LAK on r2SCAN geometries predicts that a Zn atom (bonded to 4 O; 3.76 Å from the defect) at an O vacancy holding two H (charge +2; as one H on metal and a hydroxyl; the missing O was bonded to 1 In, 1 Ga and 2 Zn; nearest metals Ga at 1.9 Å, Zn at 2.1 Å, Zn at 2.5 Å, In at 2.6 Å and Ga at 3.5 Å) in amorphous phase of InGaZnO4 (3 K/ps quench) (remark: such values missed their lab check; a learned potential made the glass; includes a lasting rearrangement of the glass) has an electric quadrupole interaction constant C_Q(⁶⁷Zn) of 28.6 MHz.